{"compound": "Sr3SbN", "space_group": "P6_3/mmc", "method": "HSE06 + spin-orbit coupling", "undoped Seebeck coefficient with scattering by density of states (900 K) [μV/K]": 624}
{"compound": "BaAgTeF", "space_group": "P4/nmm", "method": "r²SCAN + spin-orbit coupling", "undoped Seebeck coefficient with scattering by density of states (900 K) [μV/K]": -866}